{"formula": "Co₂Ni₄Pt", "sg": "Imm2", "case": "(100) face, 5.1 Å film", "xc": "DFT (r2SCAN)", "surface energy per unit area [J/m^2]": 2.33}
{"formula": "ordered InAs₀.₅Sb₀.₅", "sg": "Pmc2₁", "case": "(110) face, 3.9 Å film", "xc": "r²SCAN+SOC", "remark": "doubtful: it includes the strain energy of another functional's geometry", "surface energy per unit area [J/m^2]": 0.38}
{"formula": "B₆Sc₂Ti", "sg": "P6/mmm", "case": "(10-10) face, 13.9 Å film", "xc": "MACE-MPA-0 (machine-learned potential)", "surface energy per unit area [J/m^2]": 2.70}
{"formula": "Al₂LaPtRh", "sg": "P4/nmm", "case": "(100) face, 8.7 Å film", "xc": "PET-MAD-S 1.6 (machine-learned potential)", "surface energy per unit area [J/m^2]": 1.49}
{"formula": "CdMgSe₃Zn", "sg": "P3m1", "case": "(11-20) face, 6.2 Å film", "xc": "DFT-PBEsol", "surface energy per unit area [J/m^2]": 0.42}
{"formula": "AgAu₂Zn", "sg": "P4/mmm", "case": "(110) face, 6.3 Å film", "xc": "PET-OMat-S (machine-learned potential)", "surface energy per unit area [J/m^2]": 0.81}
{"formula": "B₄Nb₂Sc", "sg": "Immm", "case": "(100) face, 7.8 Å film", "xc": "hybrid DFT (HSE06)", "remark": "doubtful: it includes the strain energy of another functional's geometry", "surface energy per unit area [J/m^2]": 3.62}
{"formula": "In₃Yb", "sg": "Pm-3m", "case": "(111) face, 10.5 Å film", "xc": "r²SCAN+SOC", "surface energy per unit area [J/m^2]": 0.78}
{"formula": "AgAu₃", "sg": "P-6m2", "case": "(11-20) face, 7.1 Å film", "xc": "EAM (force field)", "surface energy per unit area [J/m^2]": 1.11}
{"formula": "Se₄V₅", "sg": "I4/m", "case": "(110) face, 6.5 Å film", "xc": "DFT-PBEsol", "surface energy per unit area [J/m^2]": 0.76}
{"formula": "MoNbTi", "sg": "P3m1", "case": "(11-20) face, 4.5 Å film", "xc": "HSE03+SOC", "remark": "doubtful: it includes the strain energy of another functional's geometry", "surface energy per unit area [J/m^2]": 2.42}
{"formula": "CsAuSe2S", "sg": "C2/c", "case": "(001) surface, 7.0 Å film", "xc": "MS0", "remark": "doubtful: it includes the strain energy of another functional's geometry", "surface energy per unit area [J/m^2]": 0.08}
{"formula": "Mg6MnGa2", "sg": "P-62m", "case": "(10-10) surface, 20.8 Å film", "xc": "DFT-PBEsol", "remark": "not the ground state", "surface energy per unit area [J/m^2]": 0.83}
{"formula": "C₂SSiTi₄", "sg": "P-6m2", "case": "(11-20) face, 4.6 Å film", "xc": "DFT (LDA)", "remark": "doubtful: it includes the strain energy of another functional's geometry", "surface energy per unit area [J/m^2]": 2.71}
{"formula": "In2Al2PSb3", "sg": "Cm", "case": "(010) surface, 4.4 Å film", "xc": "DFT-PBEsol", "surface energy per unit area [J/m^2]": 0.47}
{"formula": "Ir₂Si", "sg": "Fm-3m", "case": "(111) face, 12.9 Å film", "xc": "HSEsol", "remark": "doubtful: it includes the strain energy of another functional's geometry", "surface energy per unit area [J/m^2]": 2.47}
{"formula": "Ge₂Nb₂Ti", "sg": "P4/mbm", "case": "(100) face, 10.1 Å film", "xc": "DFT-PBEsol", "surface energy per unit area [J/m^2]": 2.63}
{"formula": "ClF₃PdRb₂", "sg": "Amm2", "case": "(110) face, 3.5 Å film", "xc": "DFT (r2SCAN)", "surface energy per unit area [J/m^2]": 0.19}
{"formula": "Co₃MoSi₅", "sg": "P3m1", "case": "(11-20) face, 7.5 Å film", "xc": "HISS", "remark": "doubtful: it includes the strain energy of another functional's geometry", "surface energy per unit area [J/m^2]": 2.38}
{"formula": "Bi₃GaO₆", "sg": "P2₁/c", "case": "(001) face, 4.1 Å film", "xc": "DFT-PBEsol", "remark": "doubtful: the cell's symmetry or starting geometry may have kept it from a lower structure", "surface energy per unit area [J/m^2]": 0.87}
{"formula": "B₂CLu", "sg": "Pbam", "case": "(010) face, 13.5 Å film", "xc": "DFT (r2SCAN)", "surface energy per unit area [J/m^2]": 3.02}
{"formula": "CoNiSb₂Zr₂", "sg": "I-42d", "case": "(110) face, 4.3 Å film", "xc": "r²SCAN+rVV10", "surface energy per unit area [J/m^2]": 1.74}
{"formula": "Cl₆Cs₂Sn", "sg": "P-3m1", "case": "(10-10) face, 6.2 Å film", "xc": "PET-MAD-S 1.6+D3(BJ) (machine-learned potential)", "surface energy per unit area [J/m^2]": 0.20}
{"formula": "CoAg", "sg": "P3m1", "case": "(11-20) surface, 5.4 Å film", "xc": "MACE-MPA-0 (machine-learned potential)", "surface energy per unit area [J/m^2]": 1.15}